Calculated properties

[r2SCAN] Al on Si's site near the interface of SiO2 on the polar faces of Al0.25Ga0.75N, 1.9 Å into the amorphous SiO2 from interface 2, the N face, (000-1), of Al0.25Ga0.75N against SiO2, at a site bonded to 1 N + 3 O (remark: one site in one model; the same calculation in HSE06 missed its lab check): trap energy ET − EV for the 0/-1 transition, with respect to the Al0.25Ga0.75N valence band = 0.81 eV
[TASK] P atom on the Si site of a Si dangling bond backed by three N, near the interface of Si3N4 on the polar faces of Al0.25Ga0.75N, 1.0 Å into amorphous Si3N4 from interface 2 (N face, (000-1), of Al0.25Ga0.75N) (remark: one site in one model; a metastable level in HSE06; the defect moves or rebonds away from this site; the same calculation in HSE06 missed its lab check): trap energy ET − EV for the +2/+1 transition, with respect to the Al0.25Ga0.75N valence band = 1.52 eV
[r2SCAN] missing Al atom near the interface of an Al2O3 film on Al0.25Ga0.75N(0001), depth 4.1 Å in Al0.25Ga0.75N, interface 2 = N-polar (000-1) Al0.25Ga0.75N meeting Al2O3, 4 N nearest neighbours (remark: one site in one model; one charge is only metastable; the defect moves or rebonds away from this site; not converged with the cell's size; the same calculation in HSE06 missed its lab check): trap energy ET − EV for the +4/+3 transition, with respect to the Al0.25Ga0.75N valence band = -0.27 eV